francium potassium silver telluride (FrKAg2Te2) (P-3m1)
functional: MS-B86bl
volume per atom: 37 Å³ per atom

In-Sn-Cu compound InSnCu2 (P-3m1), 2/2 superlattice
functional: r²SCAN
E_f: 0.0 eV/atom

Ti-Co-Al compound Ti2CoAl2 (I4mm)
functional: optB88-vdW
DOS within ~0.4 eV of EF: 0.830 states/eV per atom

InAl2NP2 (P3m1)
functional: r²SCAN
hole effective mass mh* harmonically averaged over directions: 0.304 m_e
median ħω of optical transitions: 5.274 eV

titanium niobium carbide (TiNbC) (P-3m1), 2/2 superlattice
functional: MS-B86bl
remark: doubtful: it includes the strain energy of another functional's geometry
E_f: -0.6 eV/atom

titanium zinc gallium nitride (Ti4ZnGaN2) (P-6m2), 1/1 superlattice
functional: PET-OMAD-S (machine-learned potential)
θD from the mean sound velocity: 551.5 K

Mg2TiVIr2Zn2 (P-4m2), 1/1 superlattice
functional: LAK
DOS within ~0.4 eV of EF: 0.541 states/eV per atom

Ti-Pb compound Ti3Pb (Pm-3n)
functional: MACE-MPA-0 (machine-learned potential)
volume per atom: 19 Å³ per atom

Ru-Co-Cu compound Ru3Co2Cu (P3m1)
functional: MACE-MPA-0 (machine-learned potential)
E_f: 0.2 eV/atom

tantalum niobium telluride (Ta3Nb3Te2) (R32), 1/1 superlattice
functional: HSEsol
DOS within ~0.4 eV of EF: 0.401 states/eV per atom

cesium silver cadmium selenide (CsAgCdSe2) (I-4m2)
functional: MS-PBEl
electron effective mass: 0.21 m_e

Zr-Cd-In compound Zr6CdIn (Pm-3), 1/1 superlattice
functional: PET-OMAD-S (machine-learned potential)
E_f: -0.2 eV/atom

calcium lanthanum telluride (CaLaTe2) (P4/mmm)
functional: PET-OMAD-S (machine-learned potential)
Hill shear modulus: 21.94 GPa
Hill-averaged Young's modulus: 57.28 GPa
C11: 81.04 GPa
C12: 58.20 GPa
C13: 11.06 GPa
C33: 118.9 GPa

Cd4SSeTe2 (I-4)
functional: r²SCAN
E_f: -0.7 eV/atom

Zr3Pt2Ni (P21/m)
functional: r2SCAN+rVV10
E_f: -0.9 eV/atom

Sc2VPO8 (I-4m2), 1/1 superlattice
functional: HSE06
mass density: 3.724 g/cm³
average nearest-neighbor distance: 1.705 Å
lattice parameter a: 6.710 Å
lattice parameter c: 5.939 Å
average distance d_avg from V to the 4 nearest atoms: 1.688 Å
average distance d_avg from P to the 4 nearest atoms: 1.537 Å

Pd-Ni compound PdNi3 (P63/mmc)
functional: EAM (force field)
volume per atom: 12 Å³ per atom

Fe-Pd-Ni compound FePdNi2 (P4/mmm)
functional: PBEsol
lattice parameter a: 3.629 Å
lattice parameter c: 3.582 Å
mass density: 9.846 g/cm³
average nearest-neighbor distance: 2.549 Å
average distance d_avg from Pd to the 12 nearest atoms: 2.555 Å

HfZrTi2Ge8 (Pmm2), 1 + 1 superlattice
functional: rMS-RPBEl
remark: doubtful: it includes the strain energy of another functional's geometry
E_f: -0.5 eV/atom

uranium copper nickel phosphide (U2CuNiP4) (P-4m2), 1/1 superlattice
functional: mTASK
magnetization M: 0.5 μB/atom

barium nitride (BaN2) (C2/c)
functional: HSE06
calculated energy gap: 0.0 eV

Mn-Co-Al-Ga compound MnCo3Al2Ga2 (P4/mmm), 4/4 superlattice
functional: PET-OMat-S (machine-learned potential)
bulk modulus K: 157 GPa

NiPtSi (P4/nmm)
functional: mBEEF
remark: doubtful: it includes the strain energy of another functional's geometry
E_f: -0.7 eV/atom

Fe-Co-Al-Ga compound Fe2CoAl2Ga2 (Fmmm), 1/1 superlattice
functional: PBEsol
remark: doubtful: the average over energy may be far from the value at the Fermi level itself, and can even change the other way
DOS within ~0.4 eV of EF: 0.709 states/eV per atom

cerium iridium platinum silicide (Ce2IrPtSi2) (Imm2), 1/1 superlattice
functional: PET-OMat-S (machine-learned potential)
Hill shear modulus: 24.39 GPa
Hill-averaged Young's modulus: 68.51 GPa
largest normal-mode wavenumber at the simulation cell's Brillouin-zone center: 365.7 cm^-1
Hill-averaged Poisson ratio: 0.405
polycrystalline longitudinal sound velocity: 3.973 km/s
transverse acoustic velocity vT in polycrystalline form: 1.590 km/s

Y3PSbAs (Pmmn), 2/2 superlattice
functional: r²SCAN
E_f: -1.7 eV/atom

lanthanum scandium arsenide (LaSc3As4) (Cmmm)
functional: r²SCAN
lattice parameter a: 8.031 Å
lattice parameter b: 11.35 Å
lattice parameter c: 4.020 Å
mass density: 5.197 g/cm³
average nearest-neighbor distance: 2.785 Å
average distance d_avg from As to the 6 nearest atoms: 2.842 Å

zincblende AlN
functional: PBEsol
mass density: 3.245 g/cm³
average nearest-neighbor distance: 1.896 Å
lattice parameter a: 4.378 Å
average distance d_avg from Al to the 4 nearest atoms: 1.896 Å
experiment: a = 4.38 Å (zincblende); AlN (P63mc): density 3.28 g/cm³ (substrate ceramic)

In4TeS (Cm), 1 + 1 superlattice
functional: PET-MAD-S 1.6 (machine-learned potential)
θD from the mean sound velocity: 174.9 K

Mg4CoCu3 (P4/mmm)
functional: HSEsol
DOS within ~0.4 eV of EF: 0.287 states/eV per atom
spin polarization near the Fermi level: -8.51 %
largest atomic spin magnetic moment: 1.823 μB

AgCuCdSnSe2S2 (C2), 1 + 1 superlattice
functional: r²SCAN
average distance d_avg from Se to the 4 nearest atoms: 2.582 Å
average distance d_avg from S to the 4 nearest atoms: 2.458 Å

Fe2Co2Al3Si (P4/mmm), 4 + 4 superlattice
functional: PBEsol
volume per atom: 11 Å³ per atom